Simulation summary

[RPBE on r2SCAN geometries] substitutional magnesium on an ruthenium site in a-Ru₅₀Zr₅₀, mean over sites (remark: the same calculation in r2SCAN missed its lab check; a learned potential made the glass; some hops end in hardly any well; some hops differ from the host atom's; sites were chosen for an easy hop of the host's atom): excess activation energy of vacancy-mediated hopping over Ru's own (hop barrier difference less vacancy binding) = -0.23 eV
[RPBE on r2SCAN geometries] substitutional phosphorus on an ruthenium site in a-Ru₇₀Ta₃₀, mean over sites (remark: the same calculation in r2SCAN missed its lab check; a learned potential made the glass; sites were chosen for an easy hop of the host's atom): excess activation energy of vacancy-mediated hopping over Ru's own (hop barrier difference less vacancy binding) = -0.27 eV
[RPBE on r2SCAN geometries] substitutional boron on an ruthenium site in a-Ru₅₀Ti₅₀, mean over sites (remark: the same calculation in r2SCAN missed its lab check; a learned potential made the glass; only 1 site gave a value; sites were chosen for an easy hop of the host's atom): excess activation energy of vacancy-mediated hopping over Ru's own (hop barrier difference less vacancy binding) = 0.19 eV
[RPBE on r2SCAN geometries] substitutional phosphorus on an ruthenium site in a-Ru₅₀Ti₅₀, mean over sites (remark: the same calculation in r2SCAN missed its lab check; a learned potential made the glass; sites were chosen for an easy hop of the host's atom): excess activation energy of vacancy-mediated hopping over Ru's own (hop barrier difference less vacancy binding) = -0.32 eV
[PBEsol on r2SCAN geometries] substitutional silicon on an ruthenium site in a-Ru₅₀Ti₅₀, mean over sites (remark: the same calculation in r2SCAN missed its lab check; a learned potential made the glass; sites were chosen for an easy hop of the host's atom): excess activation energy of vacancy-mediated hopping over Ru's own (hop barrier difference less vacancy binding) = -0.03 eV
[PBEsol on r2SCAN geometries] substitutional boron on an ruthenium site in a-Ru₅₀Zr₅₀, mean over sites (remark: the same calculation in r2SCAN missed its lab check; a learned potential made the glass; only 1 site gave a value; sites were chosen for an easy hop of the host's atom): excess activation energy of vacancy-mediated hopping over Ru's own (hop barrier difference less vacancy binding) = 0.49 eV
[RPBE on r2SCAN geometries] substitutional germanium on an ruthenium site in a-Ru₅₀Zr₅₀, mean over sites (remark: the same calculation in r2SCAN missed its lab check; a learned potential made the glass; sites were chosen for an easy hop of the host's atom): excess activation energy of vacancy-mediated hopping over Ru's own (hop barrier difference less vacancy binding) = 0.04 eV